Simulation summary

Q: What does r2SCAN give for BaSn3 in P63/mmc?
A: The spread of SC gap Δ(k) over the FS, r2SCAN is 51 %, the intrinsic coherence length ξ_0 from r²SCAN is 267 nm, the London magnetic penetration depth of the defect-free crystal is 50 nm, the r2SCAN-calculated λ × mean-squared phonon energy is 58 meV² and the logarithmic moment ω_log of the Eliashberg spectral function at the r2SCAN level is 7.1 meV.

Q: What does r2SCAN give for Ti4SiN3 in #194?
A: The ρ(300 K) for 8 nm × 8 nm wire (r2SCAN, SOC-corrected where applicable) is 47.8 μΩ·cm, the electron transport relaxation time τ_tr at 300 K (Drude model, r2SCAN, incl. any SOC correction) is 7.1 fs, the ρ_ph(77 K) from Ziman's formula (r2SCAN, with any SOC correction) is 2.96 μΩ·cm, the ω_p (r2SCAN + SOC correction, if any) is 4.33 eV, the phonon-limited TCR at 300 K is 0.439 % per K and the ρ_max/ρ_min over directions (r2SCAN, SOC-corrected where applicable) is 1.10.

Q: What does r2SCAN give for ScNi2Si3 in #139?
A: The atomic volume is 14 Å^3/atom.

Q: What does r2SCAN give for Mg2SnSiN4 in I-42m?
A: The κ_L along a at 300 K (BTE, r2SCAN) is 53.05 W/mK, the r2SCAN lattice thermal conductivity κ_L in the b direction at 300 K from the phonon Boltzmann equation is 53.05 W/mK, the c-axis lattice thermal conductivity at 300 K from the Boltzmann transport equation with r2SCAN is 41.86 W/mK, the cutoff MFP giving half of the total lattice thermal conductivity at 300 K by the BTE with the r2SCAN meta-GGA is 212.5 nm, the isotopically pure average lattice thermal conductivity at 300 K (r2SCAN, BTE) is 55.21 W/mK and the four-phonon contribution to the total scattering rate of heat-carrying phonons at 300 K (BTE, r2SCAN) is 1.7 %.